First-principles data

* PtPd₂Te₆ (No. 148): r2SCAN+SOC density of states within about 0.2 eV of the Fermi level 0.476 states/eV per atom
* Mo3Co (Pm-3n), Pd substituting for Co, 1 in 8: PBEsol density of states within about 0.4 eV of the Fermi level 1.123 states/eV per atom, spin polarisation near the Fermi level -14.47 %, net spin moment of the cell 8.532 μB, largest spin moment on one atom 0.930 μB
* HfMnIr2 (Pmmm), neutral Hf vacancy, 32-atom cell, from the pure elements: r2SCAN formation energy 5.0 eV
* CrFePd5Pt (Amm2): PBEsol net magnetic moment 0.9 μB/atom
* alpha-ferric oxide, (112̄0) face, 7.0 Å thick: r2SCAN largest spin moment on one atom 3.981 μB
* Ti₂CSb (No. 166), (112̄0) face, 8.0 Å thick: HSE06 density of states within about 0.2 eV of the Fermi level 0.400 states/eV per atom
* Ru₂Rh (No. 164), (0001) face, 12.8 Å thick: r2SCAN mean distance to the nearest neighbour 2.627 Å, distance between the film's outermost nuclei 10.59 Å, shortest distance between two atoms 2.626 Å
* K₂VBr₆ (No. 12), (001) face, 17.8 Å thick: r2SCAN+D3(BJ)-ATM net magnetic moment 0.1 μB/atom
* Ti2Rh9Cu (P4/mmm), neutral Cu vacancy, 48-atom cell: PBEsol density of states within about 0.4 eV of the Fermi level 0.954 states/eV per atom
* RhNbO₄ (No. 13), (010) face, 5.7 Å thick: HISS ionization energy 8.8 eV
* ordered Mg₀.₈₇₅Zn₀.₁₂₅O (No. 8): HSE06 theoretical widest gap near the Fermi level 4.628 eV, theoretical gap between filled and empty levels 4.628 eV
* 1T-palladium disulfide (No. 164): vdW-DF3-opt1 density of states within about 0.4 eV of the Fermi level 0.340 states/eV per atom
* scandium monoselenide (ScSe) (No. 187), (112̄0) face, 9.0 Å thick: HSE06 density of states within about 0.2 eV of the Fermi level 0.290 states/eV per atom
* Mg₄RhAg (No. 123), Li atom occupying an Ag lattice site (Li_Ag), sublattice concentration 1/4: MS-PBEl (remark: doubtful: it includes the strain energy of another functional's geometry) substitution energy 0.4 eV
* Ti₂V₂C₃ (No. 12): HISS density of states within about 0.2 eV of the Fermi level 0.270 states/eV per atom
* BaAu₂Ga₂ (No. 139), Pd atom occupying an Au lattice site (Pd_Au), sublattice concentration 1/10: HSE12s density of states within about 0.4 eV of the Fermi level 0.461 states/eV per atom
* Hf₃InN₂ (No. 194), Cd atom occupying an In lattice site (Cd_In), sublattice concentration 1/6: r2SCAN+SOC density of states within about 0.4 eV of the Fermi level 0.437 states/eV per atom
* Zr4PtSi (P4/mcc), neutral Pt-on-Zr antisite, 24-atom cell: LDA density of states within about 0.4 eV of the Fermi level 0.948 states/eV per atom
* CoCuSn4 (P4/mmm): PBEsol+SOC density of states within about 0.2 eV of the Fermi level 0.460 states/eV per atom
* GaAlBAs₃ (No. 44), (100) face, 5.6 Å thick: HSE06 (remark: doubtful) work function 5.1 eV
* Mo₃SnS₇Te (No. 156), Sb atom occupying a Mo lattice site (Sb_Mo) (site 1 of 3), dopant: Sb, 16.7%: r2SCAN density of states within about 0.4 eV of the Fermi level 0.127 states/eV per atom
* nickel disilicide (NiSi₂) (No. 225), Co atom occupying a Si lattice site (Co_Si), sublattice concentration 1/32: BEEF-vdW (remark: doubtful) substitution energy -0.7 eV
* Cd₂HgS₂Te (No. 119), (100) face, 8.6 Å thick: PBEsol electron affinity 4.5 eV
* Bi₃SbS₂Te₄ (No. 6), Ge atom occupying a Sb lattice site (Ge_Sb), sublattice concentration 1/4: rVV10 (remark: doubtful) substitution energy 0.3 eV